## hafnon (HfSiO₄), vanadium dopant on a hafnium site
DD-RSH-CAM results
remark: this method missed its lab check on levels
0–0 transition energy for hole capture starting from charge state -2: 5.98 eV
relaxation energy for hole capture in charge state -2: 1.22 eV
mean energy of the phonons coupled to hole capture by a centre of charge -2: 77 meV
lower bound on the HR factor for hole capture at charge -2: 15.8
classical NMP hole-capture barrier (initial charge state -2): 4.63 eV
luminescence peak if a centre of charge -2 captures a hole radiatively: 4.75 eV

## GaAl3P4 (P-43m), Au on Ga's site, an ordered alloy
DD-RSH-CAM results
0–0 transition energy for hole capture starting from charge state -2: 1.43 eV
relaxation energy for hole capture in charge state -2: 0.20 eV
mean energy of the phonons coupled to hole capture by a centre of charge -2: 39 meV
lower bound on the HR factor for hole capture at charge -2: 5.1
classical NMP hole-capture barrier (initial charge state -2): 1.86 eV
luminescence peak if a centre of charge -2 captures a hole radiatively: 1.22 eV

## MgAl2O4 spinel (Fd-3m), Ta on Mg's site
r2SCAN with HSE06 band edges results
remark: an unsure finite-size correction
0–0 transition energy for hole capture starting from charge state +2: 3.80 eV
relaxation energy for hole capture in charge state +2: 1.31 eV
mean energy of the phonons coupled to hole capture by a centre of charge +2: 92 meV
lower bound on the HR factor for hole capture at charge +2: 14.2
classical NMP hole-capture barrier (initial charge state +2): 1.19 eV
PL band width W(300 K) for hole capture by the +2 state: 0.84 eV

## YAG (Y3Al5O12) (Ia-3d), Be on Y's site
DFT-HSE06 results
remark: not checked against measurements
zero-phonon line energy E_ZPL for capture of an electron by the defect with charge 0: 4.98 eV
reorganisation energy λ for electron capture by a centre of charge 0: 1.37 eV
average phonon energy ⟨ħω⟩ for electron trapping at a defect of charge 0: 67 meV
lower bound on the HR factor for electron capture at charge 0: 20.4
classical NMP barrier (e⁻ capture, initial charge state 0): 2.38 eV
PL peak position for radiative electron capture by the 0 charge state: 3.61 eV